DFT results

Cs<sub>2</sub>Mo<sub>2</sub>O<sub>5</sub>(HAsO<sub>4</sub>)<sub>2</sub>·H<sub>2</sub>O (P-1, no. 2)
functional: r2SCAN shifted to the HSE06 gap
direct optical absorption onset E<sub>onset</sub> at 1 μm⁻¹: 5.01 eV
calculated absorption onset energy minus bandgap: 0.01 eV
direct optical absorption onset E<sub>onset</sub> at 10 μm⁻¹: 5.06 eV
589 nm absorption coefficient due to k-conserving transitions: 0.00 per μm
ideal PCE at 0.5 μm absorber thickness (direct transitions only): 0.0 %

C<sub>16</sub>H<sub>34</sub>Cu<sub>2</sub>N<sub>8</sub>O<sub>2</sub>PtS<sub>4</sub> (P-1, no. 2)
functional: r2SCAN+rVV10 shifted to the HSE06 gap
direct optical absorption onset E<sub>onset</sub> at 1 μm⁻¹: 3.67 eV
calculated absorption onset energy minus bandgap: 0.48 eV
direct optical absorption onset E<sub>onset</sub> at 10 μm⁻¹: 4.52 eV
589 nm absorption coefficient due to k-conserving transitions: 0.00 per μm
ideal PCE at 0.5 μm absorber thickness (direct transitions only): 1.3 %

NaErP<sub>2</sub>S<sub>6</sub> (P-1, no. 2)
functional: r2SCAN shifted to the HSE06 gap
remark: 4f levels left out
direct optical absorption onset E<sub>onset</sub> at 1 μm⁻¹: 3.77 eV
calculated absorption onset energy minus bandgap: 0.21 eV
direct optical absorption onset E<sub>onset</sub> at 10 μm⁻¹: 4.22 eV
589 nm absorption coefficient due to k-conserving transitions: 0.00 per μm
ideal PCE at 0.5 μm absorber thickness (direct transitions only): 0.4 %

Cs2KTlF6 (C2/m)
functional: r2SCAN shifted to the HSE06 gap
direct optical absorption onset E<sub>onset</sub> at 1 μm⁻¹: 6.38 eV
calculated absorption onset energy minus bandgap: 0.53 eV
direct optical absorption onset E<sub>onset</sub> at 10 μm⁻¹: 6.80 eV
589 nm absorption coefficient due to k-conserving transitions: 0.00 per μm
ideal PCE at 0.5 μm absorber thickness (direct transitions only): 0.0 %

CaMg(HAsO<sub>4</sub>)<sub>2</sub>·2H<sub>2</sub>O (P-1, no. 2)
functional: r2SCAN+rVV10 shifted to the HSE06 gap
direct optical absorption onset E<sub>onset</sub> at 1 μm⁻¹: 6.44 eV
calculated absorption onset energy minus bandgap: 0.28 eV
direct optical absorption onset E<sub>onset</sub> at 10 μm⁻¹: 7.13 eV
589 nm absorption coefficient due to k-conserving transitions: 0.00 per μm
ideal PCE at 0.5 μm absorber thickness (direct transitions only): 0.0 %

BiAgCaF6 (P42nm)
functional: r2SCAN shifted to the HSE06 gap
direct optical absorption onset E<sub>onset</sub> at 1 μm⁻¹: 5.26 eV
calculated absorption onset energy minus bandgap: 0.12 eV
direct optical absorption onset E<sub>onset</sub> at 10 μm⁻¹: 6.30 eV
589 nm absorption coefficient due to k-conserving transitions: 0.00 per μm
ideal PCE at 0.5 μm absorber thickness (direct transitions only): 0.0 %

C<sub>8</sub>H<sub>24</sub>N<sub>7</sub>Ta (C2/m, no. 12)
functional: r2SCAN+rVV10 shifted to the HSE06 gap
direct optical absorption onset E<sub>onset</sub> at 1 μm⁻¹: 3.10 eV
calculated absorption onset energy minus bandgap: 0.02 eV
direct optical absorption onset E<sub>onset</sub> at 10 μm⁻¹: 3.95 eV
589 nm absorption coefficient due to k-conserving transitions: 0.00 per μm
ideal PCE at 0.5 μm absorber thickness (direct transitions only): 2.3 %

ZrNBr (Pmmn)
functional: r2SCAN+rVV10 shifted to the HSE06 gap
direct optical absorption onset E<sub>onset</sub> at 1 μm⁻¹: 2.89 eV
calculated absorption onset energy minus bandgap: 0.00 eV
direct optical absorption onset E<sub>onset</sub> at 10 μm⁻¹: 4.32 eV
589 nm absorption coefficient due to k-conserving transitions: 0.00 per μm
ideal PCE at 0.5 μm absorber thickness (direct transitions only): 5.8 %

Ba2ThP2N6 (R-3m)
functional: r2SCAN shifted to the HSE06 gap
direct optical absorption onset E<sub>onset</sub> at 1 μm⁻¹: 3.81 eV
calculated absorption onset energy minus bandgap: 1.04 eV
direct optical absorption onset E<sub>onset</sub> at 10 μm⁻¹: 4.49 eV
589 nm absorption coefficient due to k-conserving transitions: 0.00 per μm
ideal PCE at 0.5 μm absorber thickness (direct transitions only): 0.8 %

sodium thallium bromide NaTl<sub>2</sub>Br<sub>3</sub> (Immm, no. 71)
functional: r2SCAN+rVV10 shifted to the HSE06 gap
direct optical absorption onset E<sub>onset</sub> at 1 μm⁻¹: 3.45 eV
calculated absorption onset energy minus bandgap: 0.44 eV
direct optical absorption onset E<sub>onset</sub> at 10 μm⁻¹: 4.09 eV
589 nm absorption coefficient due to k-conserving transitions: 0.00 per μm
ideal PCE at 0.5 μm absorber thickness (direct transitions only): 1.3 %

KDy(SO<sub>4</sub>)<sub>2</sub>·H<sub>2</sub>O (P2<sub>1</sub>/c, no. 14)
functional: r2SCAN shifted to the HSE06 gap
remark: 4f levels left out
direct optical absorption onset E<sub>onset</sub> at 1 μm⁻¹: 7.82 eV
calculated absorption onset energy minus bandgap: 0.21 eV
direct optical absorption onset E<sub>onset</sub> at 10 μm⁻¹: 8.60 eV
589 nm absorption coefficient due to k-conserving transitions: 0.00 per μm
ideal PCE at 0.5 μm absorber thickness (direct transitions only): 0.0 %

Na2Cu(OH)4 (sodium tetrahydroxocuprate) (Pna21)
functional: r2SCAN shifted to the HSE06 gap
direct optical absorption onset E<sub>onset</sub> at 1 μm⁻¹: 4.41 eV
calculated absorption onset energy minus bandgap: 0.29 eV
direct optical absorption onset E<sub>onset</sub> at 10 μm⁻¹: 4.43 eV
589 nm absorption coefficient due to k-conserving transitions: 0.00 per μm
ideal PCE at 0.5 μm absorber thickness (direct transitions only): 0.0 %

lithium strontium zinc fluoride Li<sub>2</sub>SrZnF<sub>6</sub> (R3, no. 146)
functional: r2SCAN shifted to the HSE06 gap
direct optical absorption onset E<sub>onset</sub> at 1 μm⁻¹: 8.50 eV
calculated absorption onset energy minus bandgap: 0.64 eV
direct optical absorption onset E<sub>onset</sub> at 10 μm⁻¹: 8.98 eV
589 nm absorption coefficient due to k-conserving transitions: 0.00 per μm
ideal PCE at 0.5 μm absorber thickness (direct transitions only): 0.0 %

Na3DyCl6 (P21/c)
functional: r2SCAN+rVV10 shifted to the HSE06 gap
remark: 4f levels left out
direct optical absorption onset E<sub>onset</sub> at 1 μm⁻¹: 6.87 eV
calculated absorption onset energy minus bandgap: 0.11 eV
direct optical absorption onset E<sub>onset</sub> at 10 μm⁻¹: 6.93 eV
589 nm absorption coefficient due to k-conserving transitions: 0.00 per μm
ideal PCE at 0.5 μm absorber thickness (direct transitions only): 0.0 %

calcium lead bismuth oxide CaPbBi<sub>2</sub>O<sub>6</sub> (R3, no. 146)
functional: r2SCAN shifted to the HSE06 gap
direct optical absorption onset E<sub>onset</sub> at 1 μm⁻¹: 3.51 eV
calculated absorption onset energy minus bandgap: 0.07 eV
direct optical absorption onset E<sub>onset</sub> at 10 μm⁻¹: 3.52 eV
589 nm absorption coefficient due to k-conserving transitions: 0.00 per μm
ideal PCE at 0.5 μm absorber thickness (direct transitions only): 1.2 %

thallium lanthanum sulfide TlLaS<sub>2</sub> (R-3m, no. 166)
functional: r2SCAN+rVV10 shifted to the HSE06 gap
direct optical absorption onset E<sub>onset</sub> at 1 μm⁻¹: 3.34 eV
calculated absorption onset energy minus bandgap: 0.75 eV
direct optical absorption onset E<sub>onset</sub> at 10 μm⁻¹: 3.86 eV
589 nm absorption coefficient due to k-conserving transitions: 0.00 per μm
ideal PCE at 0.5 μm absorber thickness (direct transitions only): 1.6 %